Formula, Space group, Method, Result
K2AuI, Fm-3m, GGA-PBEsol, theoretical smallest direct gap 2.358 eV
ordered NbSe1.75S0.25, R3m, rVV10, bulk modulus 46 GPa